DFT results

Formula  Space group  System  Theory  Result
normal spinel MgAl2O4  -  -  PBEsol's harmonic phonons, and in part a learned potential's expansion of a structure that it relaxed and DFT didn't  ΔE_g(ZPR) -739 meV; change in the energy gap at 300 K from its clamped-nuclei value -835 meV; slope of E_g(T) at T ≈ 300 K -0.734 meV/K
(331)-oriented Nb3Tc surface  Fm-3m, cubic  -  r2SCAN  surface energy γ 2.8 J m⁻²
Nb5Ge  Cmmm, orthorhombic  species: B C S  r2SCAN  reaction energy with solid B, positive when exothermic 1.93 eV per B atom; first-step boron uptake by weight of starting material 4.0 %; energy given off on taking up solid C 1.77 eV per C atom; first-step carbon uptake by weight of starting material 3.4 %; negative of the reaction energy (−ΔE_r) with solid S 2.48 eV per S atom; first-step sulfur uptake by weight of starting material 2.6 %
Ba3Ir2Ga  P4/mmm  (103) surface, slab: large  r2SCAN  adsorption energy E_ads of H at the r2SCAN level -0.915 eV
La7LuCu16O32  C2  element: Lu  harmonic phonons (r²SCAN, with PBEsol+U's Born charges)  1D u_rms(Lu) at 0 K (r2SCAN) 0.0307 angstrom; 1D u_rms(Lu) at 298 K (r2SCAN) 0.069 angstrom
Sn2As2Te5  P-3m1  -  r²SCAN+rVV10  heat of formation -0.1 eV/atom
MgHf3N4  I4/mmm  neutral N vacancy  r2SCAN  change in total supercell magnetisation on introducing a vacancy 0.00 Bohr magnetons
BiAuO2  C2/c, monoclinic  -  HSE06  computed direct band gap 1.71 eV